With r²SCAN+rVV10 with HSE06 band edges, we obtain for Fm-3m Pd(110) on P-3m1 La2O3(01-11) (remark: this method failed a lab check: a barrier's change between two metals on one substrate) an electron barrier of 2.82 eV and a hole barrier of 2.45 eV.
With r²SCAN+rVV10 with HSE06 band edges, we obtain for a film of In(101) on orthorhombic perovskite-structured YAlO3(100) an electron barrier of 2.82 eV.
With r²SCAN+rVV10, we obtain for P-3m1 Ni2In3(01-11)/F-43m InSb(100) a shortest distance across of 2.54 Å and an interface dipole of 0.0620 eV.
Calculations on Im-3m Fe(110)/P4/nmm Ba2OTe(001) with r²SCAN+rVV10 (remark: this method failed a lab check: work of separation) yield a work of separation of 1.03 J/m².
Calculations on the I4_1/a HfGeO4(112)/C2/c Y2SiO5(10-1) heterojunction with r²SCAN+rVV10 with HSE06 band edges yield a valence offset (film less substrate) of -0.404 eV and a conduction offset (film less substrate) of -0.722 eV.
Calculations on R-3m Bi(01-12)/P6/mmm YCu5(11-21) with r²SCAN+rVV10 yield a work of separation of 1.90 J/m², a shortest distance across of 2.73 Å and a contact potential of -0.0252 eV.
Calculations on the ZnS0.625Te0.375/In0.375Ga0.625As0.25P0.75 heterojunction, coherently strained to (110)-oriented Ge with HSE06 + SOC yield a hole barrier from the first layer into the second of -0.191 eV, a theoretical first layer's gap of 1.99 eV and a theoretical second layer's gap of 1.71 eV.
With r²SCAN with HSE06 band edges, we obtain for the GaAs(110)–Cu interface (remark: this method failed a lab check: a barrier's change between two contacts on one III–V crystal; this method failed a lab check: a barrier's change between two nitrides or other such compounds on Si or Ge) an electron barrier of 0.592 eV and a hole barrier of 0.634 eV. Measurements on Cu on GaAs find a Schottky barrier for electrons of 0.85 eV (n-type) and a Schottky barrier for holes of 0.45 eV (single crystal, (100) face, p-type, I-V).
Calculations on P6_3/mmc Sr(10-11) deposited on C2/m MgMoO4(110) with r²SCAN+rVV10 with HSE06 band edges (remark: this method failed a lab check: a barrier's change between two metals on one substrate) yield an electron barrier of 0.564 eV and a hole barrier of 4.55 eV.
With r²SCAN+rVV10, we obtain for P6_3/mcm Zr5Al3C(10-10)/Cmc2_1 SrBi2Ta2O9(100) (remark: this method failed a lab check: work of separation) a work of separation of 3.64 J/m².
Calculations on P6/mmm FeSn(10-10) on Fm-3m Xe(100) with r²SCAN+rVV10 (remark: this method failed a lab check: work of separation) yield a work of separation of 0.168 J/m².
With r²SCAN+rVV10, we obtain for I4/mmm Ba2SnO4(001) on P4mm BaTiO3(110), fit 2 a work of separation of 0.616 J/m², a shortest distance across of 2.56 Å and an interface dipole of -1.27 eV.